monoclinic Hf3Ca2O8 in C2/m, No. 12 by r²SCAN+SOC → spin-orbit-induced spin splitting in the valence band 0.00 meV, valence-band linear Rashba/Dresselhaus spin-splitting coefficient 0.00 eV Å, spin splitting of the conduction band 0.00 meV, spin-splitting parameter α of the conduction band 0.00 eV Å
Cu2BeGeSe4 in I-42m by DFT (r2SCAN) → elastic shear modulus 34.9 GPa, tensile modulus 90.1 GPa, negative ratio of transverse to axial strain 0.29, ρ_calc 5.36 g/cm³, bulk modulus (K) 71.5 GPa, AU 0.66
orthorhombic CoCdPbO4 in Imma, No. 74 by r²SCAN+U → size of the spin moment per cobalt atom with spin-orbit interaction included 2.63 μ_B
monoclinic WO9S2 in P21/c, No. 14 by r²SCAN+rVV10 → avg. Bader vol. (W) 8.9 Å³, avg. Bader vol. (S) 3.7 Å³, avg. Bader vol. (O) 15.7 Å³
BaCuCmO2(BO3) in P4bm by r²SCAN+U → shortest B–O bond length 1.38 Å, shortest Cu–O bond length 1.94 Å, shortest Cm–O bond length 2.47 Å, shortest Ba–O bond length 2.79 Å
BaCo2Sn2 in C2/c by DFT (r2SCAN) → net spin moment 0.00 μ_B/atom
orthorhombic Pd4BaB in Pnma, No. 62 by DFT (r2SCAN) → ⟨q_Bader⟩(Ba) 1.26 e, ⟨q_Bader⟩(Pd) -0.36 e, ⟨q_Bader⟩(B) 0.18 e
monoclinic PtPd6Ba2Ge in C2/m, No. 12 by DFT (r2SCAN) → ε2^inter(3 eV) 12, ε2^inter(5 eV) 4.5
rhombohedral In4CdSb4Se in R3m, No. 160 by HSE06+SOC → smallest eigenvalue of the electron effective-mass tensor 0.024 m_e, conduction-band effective mass along the heaviest axis 0.047 m_e, electron density-of-states effective mass 0.023 m_e, conduction-band effective DOS at 300 K 9e+16 cm^-3, mh 0.14 m_e, hole effective mass along the lightest direction 0.092 m_e
La2AgSn in Fm-3m by DFT (r2SCAN) → number of electrons in occupied 5d states per La atom 2.2, occupied La 5d band centre relative to EF -1.94 eV, number of electrons in occupied 4f states per La atom 0.1, occupied La 4f band centre relative to EF -1.53 eV, number of electrons in occupied 4d states per Ag atom 9.8, occupied Ag 4d band centre relative to EF -5.02 eV
tetragonal CuNa2AsS4 in I-4, No. 82 by hybrid DFT (HSE06) → calculated minimum direct band gap 2.39 eV, calculated SOC-corrected band gap 2.39 eV
tetragonal PtNiMg2 in I4/mmm, No. 139 by DFT (r2SCAN) → absolute value of eQV_zz/h at the nickel nucleus 3.14 MHz, highest-frequency Ni NQR line 1.57 MHz
monoclinic Mn6O7F5 in Cm, No. 8 by r²SCAN+U → effective mass of holes at 3° to the c-axis 6.4 m_e, effective mass of holes in the b direction 20 m_e, valence-band hole effective mass at an angle of 3° to the reciprocal axis a* 28 m_e
monoclinic SnMgCa2Cl8 in P2/m, No. 10 by r²SCAN+rVV10 → shortest Mg–Cl bond length 2.51 Å, shortest Ca–Cl bond length 2.72 Å, shortest Sn–Cl bond length 2.79 Å
cubic Bi3Nd4 in I-43d, No. 220 by r²SCAN+rVV10 → free-carrier plasma frequency 1.49 eV, r.m.s. Fermi speed 1.81 ×10⁵ m/s, product of resistivity and mean free path 46.6 ×10⁻¹⁶ Ω m², current spin polarisation P 28 %
orthorhombic FeMn3Ta4 in Pmmm, No. 47 by DFT (r2SCAN) → avg. Bader vol. (Ta) 14.5 Å³, avg. Bader vol. (Mn) 13.8 Å³, avg. Bader vol. (Fe) 13.9 Å³